1. SrAgSCl in P4/nmm, #129, [001] axis strained by +2.4%, remaining dimensions unchanged: DFT (r2SCAN) energy relative to the unstrained cell 2.508 meV/atom, uniaxial stress, positive in tension 1.427 GPa
2. InAl₅AsSb₅ in P3m1, #156, +3% equibiaxial strain in (112̄0), other strain components zero: PET-MAD-S 1.6 (machine-learned potential) energy relative to the unstrained cell 19.21 meV/atom, mean in-plane stress, positive in tension 3.322 GPa
3. In2BP3 in I-4m2, -1.5% biaxial strain in the (001) plane, other dimensions held: PET-MAD-S 1.6 (machine-learned potential) energy relative to the unstrained cell 5.369 meV/atom, mean in-plane stress, positive in tension -2.916 GPa
4. scheelite ScVO₄, +1.5% (001) biaxial strain: r2SCAN+rVV10 energy relative to the unstrained cell 5.015 meV/atom, mean in-plane stress, positive in tension 5.050 GPa
5. Mg₂V₂O₇ in P1̄, #2, uniaxially strained by +1.6% along [100]: DFT-PBEsol energy relative to the unstrained cell 1.034 meV/atom, uniaxial stress, positive in tension 1.722 GPa
6. tetragonal SrTiO₃ in I4/mcm, #140, [100] axis strained by +2%, remaining dimensions unchanged: DFT-PBEsol energy relative to the unstrained cell 4.514 meV/atom, uniaxial stress, positive in tension 6.101 GPa
7. SiGe in P6₃mc, #186, +1% (101̄0) biaxial strain: DFT-PBEsol energy relative to the unstrained cell 2.431 meV/atom, mean in-plane stress, positive in tension 1.807 GPa
8. BaSiO3 in R-3m, -4.5% uniaxial strain along [1-100], other dimensions held: rigid-ion Morse (force field) energy relative to the unstrained cell 19.93 meV/atom, uniaxial stress, positive in tension -12.18 GPa